Computed values

| Formula | Space group | Case | Theory | Remark | Result | measured |
|---|---|---|---|---|---|---|
| barium stannate | R-3 | - | DFT (PBEsol) | - | direction-averaged optical dielectric constant 4.125; polarization-averaged long-wavelength refractive index 2.031; optical birefringence (extraordinary minus ordinary) -0.078 | BaSnO3 (Pm-3m): electronic permittivity = 3.39 (single crystal, 298 K, melt-grown, ellipsometry); BaSnO3 (cubic perovskite, Pm-3m): refractive index = 2.2 (single crystal, at 400 nm) |
| Ag4BrCl3 | Amm2 | - | DFT (PBEsol) | doubtful | direction-averaged optical dielectric constant 4.166; polarization-averaged long-wavelength refractive index 2.041 | - |
| MgZn5Se4Te2 | P31m | - | DFT (PBEsol) | doubtful | direction-averaged optical dielectric constant 7.294; lattice thermal conductivity at 300 K, averaged over x, y and z 8.668 W m-1 K-1; phonon thermal conductivity perpendicular to the c-axis at 300 K 8.760 W m-1 K-1; κ_L along the c axis at 300 K 8.485 W m-1 K-1; average κ_L at 300 K (isotopically pure) 8.932 W m-1 K-1; polarization-averaged long-wavelength refractive index 2.701 | - |
| TlKRb2Cl4 | P2/m | constrained to the Rb2KTlBr4 lattice | DFT (PBEsol) | - | direction-averaged optical dielectric constant 2.610; polarization-averaged long-wavelength refractive index 1.615; minimum optical phonon frequency ω_min at the Γ point (imaginary modes negative) 11.34 1/cm | - |
| GaAgPH | P3m1 | constrained to the KGaPH lattice | DFT (PBEsol) | doubtful | direction-averaged optical dielectric constant 12.66; polarization-averaged long-wavelength refractive index 3.558 | - |
| Zn3LiTlO4 | Cm | constrained to the TlLiCd3O4 lattice | r2SCAN meta-GGA | doubtful: a control may not isolate what it is meant to, or may not be quite as described | direction-averaged optical dielectric constant 4.705 | - |
| Mg2Zn2SO3 | Cm | - | DFT (PBEsol) | doubtful | direction-averaged optical dielectric constant 4.501; polarization-averaged long-wavelength refractive index 2.122 | - |
| Ga4P3As | P3m1 | +0.5% equibiaxial strain in (11-20) | r2SCAN+D4 | - | direction-averaged optical dielectric constant 9.635; polarization-averaged long-wavelength refractive index 3.104 | - |
| SrLa2Se2F4 | I4/mmm | - | DFT (PBEsol) | doubtful | direction-averaged optical dielectric constant 5.147; polarization-averaged long-wavelength refractive index 2.269 | - |
| InGaGe2O7 | Imma | - | DFT (PBEsol) | doubtful | direction-averaged optical dielectric constant 4.935; polarization-averaged long-wavelength refractive index 2.221 | - |
| Be4Si3CN8 | C2 | -3.6% strain along [001], no Poisson relaxation | EV93 | - | direction-averaged optical dielectric constant 4.416; polarization-averaged long-wavelength refractive index 2.101 | - |
| YHgOSe | C2 | constrained to the HgBiOSe lattice | DFT (PBEsol) | - | direction-averaged optical dielectric constant 7.811; polarization-averaged long-wavelength refractive index 2.795 | - |
| Zn3CdTe4 | R3m | uniaxial [11-20] strain of +4.5% | DFT (PBEsol) | doubtful | direction-averaged optical dielectric constant 9.285; polarization-averaged long-wavelength refractive index 3.047 | - |
| Ca2BrCl7 | P1 | - | r2SCAN meta-GGA | - | direction-averaged optical dielectric constant 3.640; polarization-averaged long-wavelength refractive index 1.908 | - |
| Al4InSb2P3 | Cm | - | r2SCAN meta-GGA | - | direction-averaged optical dielectric constant 9.179; polarization-averaged long-wavelength refractive index 3.030 | - |
| Rb3Cs5Te4 | Pm | - | r2SCAN meta-GGA | - | direction-averaged optical dielectric constant 3.727; polarization-averaged long-wavelength refractive index 1.930 | - |
| TaAlPb2O6 | Fm-3m | - | GAM | - | direction-averaged optical dielectric constant 6.138; polarization-averaged long-wavelength refractive index 2.478; optical birefringence (extraordinary minus ordinary) 0.000 | - |
| In2MgGeN4 | I-42m | - | DFT (PBEsol) | doubtful | direction-averaged optical dielectric constant 6.875; lattice thermal conductivity at 300 K, averaged over x, y and z 57.20 W m-1 K-1; phonon thermal conductivity perpendicular to the c-axis at 300 K 58.93 W m-1 K-1; κ_L along the c axis at 300 K 53.76 W m-1 K-1; average κ_L at 300 K (isotopically pure) 59.43 W m-1 K-1; polarization-averaged long-wavelength refractive index 2.622 | - |
| IrLiS2 | P-3m1 | - | DFT-LDA | doubtful | direction-averaged optical dielectric constant 12.74; polarization-averaged long-wavelength refractive index 3.569 | - |
| Na2KCsTe2 | P4mm | - | r2SCAN+D3(BJ) | - | direction-averaged optical dielectric constant 3.941; polarization-averaged long-wavelength refractive index 1.985; optical birefringence (extraordinary minus ordinary) -0.019 | - |
| ZnBaAsH | P3m1 | - | DFT (PBEsol) | doubtful | direction-averaged optical dielectric constant 11.54; polarization-averaged long-wavelength refractive index 3.396 | - |
| Al2MgSeS3 | Cm | - | r2SCAN+D3(BJ)-ATM | - | direction-averaged optical dielectric constant 4.415; polarization-averaged long-wavelength refractive index 2.101 | - |
| GaRhNbLi | F-43m | - | DFT (PBEsol) | doubtful | direction-averaged optical dielectric constant 25.99; polarization-averaged long-wavelength refractive index 5.098 | - |
| InBiSr2S5 | Cmc21 | - | r2SCAN meta-GGA | - | direction-averaged optical dielectric constant 6.386; polarization-averaged long-wavelength refractive index 2.527 | - |